First-principles data

Crystal & Symmetry & Case & Functional & Remark & Result \\
\hline
hexagonal lanthanum oxide & - & defect pair of a hafnium-for-lanthanum substitution and a missing oxygen atom (HfLa–VO), charge -2, spin 3/2, on the O site with 4 La at a mean 2.39 Å, about C3v symmetry, nucleus: O with 4 La at 2.35 to 2.42 Å, 2.39 Å from the atom with the most spin, mean of 6 alike & r²SCAN on HSE06 geometries & the ground state is unsure & quadrupolar coupling constant χ of oxygen-17 0.62 MHz; Voronoi spin population of the atom 0.048 electrons \\
alpha-cristobalite SiO$_{2}$ (101) surface carrying 4.9 × 10¹⁴ single silanols/cm² & - & band of the Si-O stretch of O bonded to Hf and Si (mixed with the Hf-O stretch of O bonded to Hf and Si; one mode per cell) at the reacting site before the step O-HfCl3* + H2Se → O-HfCl2(SeH)* + HCl (earlier: HfCl4 binds at O-H and loses Cl as HCl), 1.6 nm² surface cell & DFT-PBEsol & - & mean bond length ⟨r⟩ of the stretching bonds 1.629 Å \\
wurtzite Al0.75Sc0.25N with C on 2.08% of the anion sites and O on 2.08% of the anion sites & - & stress-free, one quasi-random Al36Sc12CN46O cell, uniform polarization reversal through the layered hexagonal structure & DFT (LDA) & not checked against measurements & polarization switching barrier 77.7 meV per formula unit; energy difference between the reversed and initial states at fixed dopant positions 5.7 meV per formula unit; c-axis spontaneous polarization, half the polarization change on switching 112.3 μC/cm2 \\
GaP (gallium phosphide) & - & hydrogen interstitial (H$_{i}$), net magnetization 1 μB (q = 0), 0 μB (q = -1), metastable geometry for q = 0 & DFT-HSE06 & one charge is never the lowest (negative U); from an extrapolated curve; such barriers missed their lab check, and real ones can be far lower & classical hole-capture energy barrier from the crossing of the configuration-coordinate curves, initial charge -1 0.06 eV \\
In–O bond cleavage in InCl$_{2}$(H$_{2}$O)-OIn(OH)$_{2}$(H$_{2}$O) (a cluster model of In$_{2}$O$_{3}$) by HF together with H$_{3}$O⁺ in aqueous solution & - & 3 more waters included explicitly, 1 mol dm⁻³ etchant with its components already associated, metal first takes up the new ligand & ωB97M-V/SMD//B3LYP-D4 & this method missed its lab check; the change with temperature is unreliable; the metal has fewer neighbors than in many solids, so may react far more easily than its film; the metal may hold too few waters; ωB97M-V's barriers on metals are below measured ones; forms with a further bridge, which can be much lower, were left out & Gibbs energy of activation at 80 °C taken as the largest increase from the reactants or any preceding minimum 47.3 kJ/mol; log10 k (Eyring, per bond, k in s⁻¹, 80 °C, 1 M preassociated etchant) 5.9 \\
freestanding Hf$_{0.5}$Zr$_{0.5}$O$_{2}$ membrane with ($\bar{1}$11) faces and 6 cation layers, derived from the monoclinic P21/c polymorph & - & alternating Hf/Zr cation planes, unpassivated, 2 In_Hf + 1 V_O per 44 Å² surface cell, dopants in the top cation layer & LDA on r²SCAN+rVV10 geometries & not checked against measurements & solution energy per indium atom from bixbyite In$_{2}$O$_{3}$, releasing monoclinic HfO$_{2}$ 0.072 eV per In; change in the vacuum level difference across the slab relative to the undoped slab (surface closer to the dopants minus surface farther away) -0.52 eV \\
trigonal Ta$_{2}$N (ditantalum nitride) & P$\bar{3}$1m & chromium diffusion by exchange with a vacancy, substitutional on the Ta site, paired with V_Ta & PBEsol on r²SCAN geometries & - & magnetic moment of the chromium atom in the minimum-energy configuration 0.91 Bohr magnetons \\
cubic ordered In$_{0.25}$Al$_{0.75}$P & P$\bar{4}$3m & chromium interstitial (Cr$_{i}$), ordered compound, μ$_{i}$ set to the pure elements & DFT-HSE06 & a lower state may be missing; a hybrid suits this metal reservoir poorly; not checked against measurements & formation energy with the Fermi level at midgap 1.05 eV; thermodynamically stable charge state at E$_{F}$ = E$_{VBM}$ + E$_{g}$/2 1 e; ΔE$_{f}$(q = +2) with the Fermi energy at the VBM -0.38 eV; ΔE$_{f}$(q = +1) with the Fermi energy at the VBM -0.15 eV; ΔE$_{f}$(q = 0) with the Fermi energy at the VBM 2.19 eV \\
ordered Hf$_{0.5}$Zr$_{0.5}$O$_{2}$ & Pc & defect pair of an aluminum-for-hafnium substitution and an aluminum-for-zirconium substitution (AlHf–AlZr), polar orthorhombic phase, Hf and Zr in alternate (001) planes, charge -1, spin 1/2, about C1 symmetry, nucleus: Hf with 7 O at 2.00 to 2.42 Å, 2.42 Å from the atom with the most spin & DFT-HSE06 & this charge is never the stable one; the isotropic part lacks core polarization & smallest-magnitude principal value of the ¹⁷⁷Hf hyperfine tensor -10.3 MHz; hafnium-177 hyperfine interaction tensor eigenvalue with the middle absolute value -10.8 MHz; ¹⁷⁷Hf A-tensor eigenvalue of largest magnitude -11.7 MHz \\
MoP & P-6m2 & Na migration by the vacancy mechanism, on Mo's site, paired with a vacancy of Mo & optB86b-vdW on r²SCAN geometries & not checked against measurements; a structure wasn't relaxed in its final electronic state; activation energies built on it missed their lab check & activation energy for migration within the (001) plane 3.88 eV; upper-bound activation energy for migration in three dimensions 5.40 eV; E$_{saddle}$,max (solute hops) − E$_{min}$ (solute–vacancy pair) 0.84 eV \\
Sn-doped MgZnO$_{2}$ (Pmc2₁) with 3.12% of the Zn sites replaced by Sn (6.6×10²⁰ cm⁻³) & - & ordered alloy, neutral dopants in a periodic supercell, undoped r2SCAN lattice parameters & DFT-r2SCAN & not checked against measurements & direction-averaged linear strain of the lattice at zero stress 0.260 %; Δa/a₀ on relaxing the cell 0.113 %; lattice strain along b if the cell were freed 0.229 %; lattice strain parallel to c on releasing the cell constraint 0.437 %; linear lattice strain per unit dopant concentration 3.93 Å^3; calculated strain-induced band-gap shift (dopant lattice strain only) -0.030 eV \\
Sr+Ti co-substituted rocksalt AlN (cation-site fractions: 8.33% Sr, 8.33% Ti) & - & zero external stress, random alloy modelled by one Al$_{40}$Sr$_{4}$Ti$_{4}$N$_{48}$ SQS & DFT (LDA) & not checked against measurements & a-axis lattice constant 4.156 Å \\
a C vacancy near the interface of SiO2 on the polar faces of 4H-SiC (model 3) & - & 6.4 Å into the 4H-SiC from interface 1, the Si face, (0001), of 4H-SiC against SiO2, at a site bonded to 4 Si & DFT-r2SCAN & one site in one model; the same calculation in HSE06 missed its lab check & (+2/+1) charge transition level above the VBM of 4H-SiC 1.11 eV; (+1/0) charge transition level above the VBM of 4H-SiC 1.33 eV; (0/-1) charge transition level above the VBM of 4H-SiC 2.25 eV; (-1/-2) charge transition level above the VBM of 4H-SiC 2.41 eV \\
Co6 cluster adsorbed on clean AlN(10$\bar{1}$0) & - & non-reacted adsorption configuration & DFT-PBEsol & the same calculation in r2SCAN+rVV10 missed its lab check; a larger cell may hold a lower, longer shape; the flat form isn't level & relative energy of the upright or heaped isomer with respect to the flat-lying isomer -0.01 eV \\
fluorinated monoclinic HfO2(001), with 7.6 bridging F per nm² & - & O atom (bonded to H and C; donating an H bond to O) of intact adsorbed HCOOH, coverage 0.95 per nm² & PBEsol ΔSCF on r²SCAN+rVV10 geometries & not checked against measurements; one of several forms of this termination; the surface is metastable, as it has a lower form & ΔBE(O 1s) vs. O bonded to H and C in HCOOH(g) -1.48 eV \\
•Ga≡N3 defect near the interface of SiO$_{2}$ on polar-face GaN & - & 0.7 Å into the GaN from interface 1, the Ga face, (0001), of GaN against SiO2, total charge 0, reaction: Ga• + HCl → Ga-Cl + H & HISS & one path at one site in one model; the released atom ends up bonded, not free; an end point may not be fully relaxed; the path dips below its start; not checked against measurements & energy of the reaction-path starting point relative to the neutral dangling bond and HCl at infinite separation 0.70 eV \\